Task: estimate the r2SCAN+rVV10 result for W3VCN [Imm2, #44] (under biaxial strain of -1.5% in the (010) plane).
Answer: D(E) averaged from about 0.2 eV below to about 0.2 eV above EF 0.369 states/eV per atom

Task: estimate the HISS result for CaAl2La [Fm-3m, #225].
Answer: D(E) averaged from about 0.2 eV below to about 0.2 eV above EF 0.511 states/eV per atom, Fermi-surface average of vF 6.390 10⁵ m/s, shear modulus (VRH average) 33.87 GPa, polycrystalline Young's modulus (Hill) 81.86 GPa, C11 67.05 GPa and C12 36.69 GPa

Q: What does hybrid DFT (HSE06) give for ordered Ta0.5Nb0.5WP2 [P-6m2, #187]?
A: The D(E) averaged from about 0.2 eV below to about 0.2 eV above EF is 0.387 states/eV per atom.

Task: estimate the DFT (PBEsol) result for Sr2RhGa [R3m, #160].
Answer: D(E) averaged from about 0.2 eV below to about 0.2 eV above EF 0.748 states/eV per atom, shear modulus (VRH average) 8.46 GPa, polycrystalline Young's modulus (Hill) 23.02 GPa, C11 62.46 GPa, C12 41.31 GPa and C13 11.66 GPa

Q: What does DFT (LDA) give for Ti2Ag [I4/mmm, #139]?
A: The D(E) averaged from about 0.2 eV below to about 0.2 eV above EF is 0.738 states/eV per atom and the Fermi-surface average of vF is 3.153 10⁵ m/s.

Q: What does DFT (PBEsol) give for SrNi2Ge [P6_3/mmc, #194]?
A: The D(E) averaged from about 0.2 eV below to about 0.2 eV above EF is 0.621 states/eV per atom.

Q: What does r2SCAN+rVV10 give for Pt3Se4Te2 [P3m1, #156] (at 2 GPa)?
A: The D(E) averaged from about 0.2 eV below to about 0.2 eV above EF is 0.299 states/eV per atom.

Q: What does hybrid DFT (HSE06) give for GaAl3N2Bi2 [Cmm2] (on the lattice of GaAl3N2Sb2)?
A: The D(E) averaged from about 0.2 eV below to about 0.2 eV above EF is 0.199 states/eV per atom.

Q: What does DFT (PBEsol) give for CaScZn4 [Pmmm, #47] (under biaxial strain of +2% in the (001) plane)?
A: The D(E) averaged from about 0.2 eV below to about 0.2 eV above EF is 0.609 states/eV per atom, the strain energy Es is 5.704 meV atom⁻¹ and the ⟨σ∥⟩ (tension positive) is 2.442 GPa.

Task: estimate the DFT (r2SCAN) result for LaCu4Pd [F-43m, #216].
Answer: D(E) averaged from about 0.2 eV below to about 0.2 eV above EF 0.559 states/eV per atom, ħω_p (directional average) 4.157 eV and direction-averaged resistivity scaling figure of merit (ρ0λ) 12.62 10⁻¹⁶ Ω m²

Task: estimate the optB88-vdW result for ordered Ta0.5Nb1.5Sn [Amm2, #38].
Answer: D(E) averaged from about 0.2 eV below to about 0.2 eV above EF 0.471 states/eV per atom

Q: What does HISS give for CrB-type NiB?
A: The D(E) averaged from about 0.2 eV below to about 0.2 eV above EF is 0.175 states/eV per atom and the Fermi-surface average of vF is 7.407 10⁵ m/s.

Q: What does HISS+SOC give for La3CoSn [Pm-3m, #221] (under biaxial strain of +1.6% in the (111) plane)?
A: The D(E) averaged from about 0.2 eV below to about 0.2 eV above EF is 0.581 states/eV per atom, the strain energy Es is 5.092 meV atom⁻¹ and the ⟨σ∥⟩ (tension positive) is 1.709 GPa.

Task: estimate the AM05 result for CsCl-type RuSi [Pm-3m].
Answer: D(E) averaged from about 0.2 eV below to about 0.2 eV above EF 0.111 states/eV per atom

Q: What does DFT (r2SCAN) give for CoSn2 [Fm-3m, #225] (under biaxial strain of -1% in the (001) plane)?
A: The D(E) averaged from about 0.2 eV below to about 0.2 eV above EF is 0.543 states/eV per atom, the Fermi-surface average of vF is 5.995 10⁵ m/s, the strain energy Es is 2.363 meV atom⁻¹ and the ⟨σ∥⟩ (tension positive) is -1.990 GPa.

Task: estimate the DFT (PBEsol) result for VNbMo6 [Amm2].
Answer: D(E) averaged from about 0.2 eV below to about 0.2 eV above EF 0.530 states/eV per atom, shear modulus (VRH average) 118.5 GPa, polycrystalline Young's modulus (Hill) 308.5 GPa, ν_VRH 0.302, polycrystalline longitudinal sound velocity 6.528 km s⁻¹ and transverse elastic wave velocity in the polycrystal 3.480 km s⁻¹

Task: estimate the MS-B86bl result for V3Ag [Cmmm, #65].
Answer: D(E) averaged from about 0.2 eV below to about 0.2 eV above EF 1.085 states/eV per atom and Fermi-surface average of vF 2.761 10⁵ m/s

Task: estimate the DFT (PBEsol) result for La2Rh3Al [R-3m, #166].
Answer: D(E) averaged from about 0.2 eV below to about 0.2 eV above EF 0.400 states/eV per atom, shear modulus (VRH average) 44.60 GPa, polycrystalline Young's modulus (Hill) 119.6 GPa, C11 202.1 GPa, C12 60.41 GPa and C13 93.62 GPa

Q: What does r2SCAN+rVV10 give for LaZn2Al2 [I4/mmm, #139]?
A: The D(E) averaged from about 0.2 eV below to about 0.2 eV above EF is 0.283 states/eV per atom.

Q: What does AM05 give for Ni2Si [Pmmn, #59] (at the lattice parameters of Ni2Ge)?
A: The D(E) averaged from about 0.2 eV below to about 0.2 eV above EF is 0.443 states/eV per atom.

Task: estimate the hybrid DFT (HSE06) result for Ta2NbAsP2 [Amm2, #38].
Answer: D(E) averaged from about 0.2 eV below to about 0.2 eV above EF 0.128 states/eV per atom

Q: What does DFT (LDA) give for Zr2CO [R-3m, #166] (uniaxial strain ∥ [0001]: -1%)?
A: The D(E) averaged from about 0.2 eV below to about 0.2 eV above EF is 0.296 states/eV per atom and the Fermi-surface average of vF is 6.764 10⁵ m/s.

Task: estimate the LDA (VWN) result for Zr2PdAu [Fm-3m].
Answer: D(E) averaged from about 0.2 eV below to about 0.2 eV above EF 1.174 states/eV per atom and Fermi-surface average of vF 3.956 10⁵ m/s

Task: estimate the DFT (LDA) result for ZrAu2In [Pmmm, #47].
Answer: D(E) averaged from about 0.2 eV below to about 0.2 eV above EF 0.591 states/eV per atom

Task: estimate the r2SCAN+SOC result for CuAl7 [Pmmm, #47] (at the lattice parameters of AgAl7).
Answer: D(E) averaged from about 0.2 eV below to about 0.2 eV above EF 0.370 states/eV per atom

Q: What does DFT (r2SCAN) give for TiCoAl [I4mm, #107] (uniaxial strain ∥ [001]: -0.5%)?
A: The D(E) averaged from about 0.2 eV below to about 0.2 eV above EF is 0.927 states/eV per atom, the Fermi-surface average of vF is 2.200 10⁵ m/s, the ħω_p (directional average) is 3.377 eV, the in-plane Drude plasma frequency is 3.281 eV, the unscreened plasma frequency along c is 3.561 eV and the direction-averaged resistivity scaling figure of merit (ρ0λ) is 12.93 10⁻¹⁶ Ω m².

Q: What does vdW-DF3-opt2 give for Ir2PdAl3 [P4/mmm, #123] (at the lattice parameters of Ir2PdGa3)?
A: The D(E) averaged from about 0.2 eV below to about 0.2 eV above EF is 0.190 states/eV per atom.

Q: What does WC give for TiMg [P4/nmm, #129] (remark: doubtful)?
A: The D(E) averaged from about 0.2 eV below to about 0.2 eV above EF is 0.588 states/eV per atom and the Fermi-surface average of vF is 2.850 10⁵ m/s.

Task: estimate the optB88-vdW result for C11b Cr2Al (+1.6% biaxial (110) strain at constant perpendicular cell length).
Answer: D(E) averaged from about 0.2 eV below to about 0.2 eV above EF 0.875 states/eV per atom, Fermi-surface average of vF 2.691 10⁵ m/s, strain energy Es 8.165 meV atom⁻¹ and ⟨σ∥⟩ (tension positive) 6.447 GPa

Q: What does LDA+SOC give for BaLaMg2 [P4/mmm]?
A: The D(E) averaged from about 0.2 eV below to about 0.2 eV above EF is 1.070 states/eV per atom and the Fermi-surface average of vF is 2.848 10⁵ m/s.

Task: estimate the DFT (r2SCAN) result for MoNiSn [P6_3/mmc, #194] (remark: doubtful: a missing or small moment may come from starting with too little spin, or none).
Answer: D(E) averaged from about 0.2 eV below to about 0.2 eV above EF 1.131 states/eV per atom, ħω_p (directional average) 3.893 eV, in-plane Drude plasma frequency 3.937 eV, unscreened plasma frequency along c 3.801 eV, direction-averaged resistivity scaling figure of merit (ρ0λ) 10.07 10⁻¹⁶ Ω m² and (ρλ)_ab 10.31 10⁻¹⁶ Ω m²

Task: estimate the SOGGA result for Nb3C2 [P4/mbm, #127].
Answer: D(E) averaged from about 0.2 eV below to about 0.2 eV above EF 0.428 states/eV per atom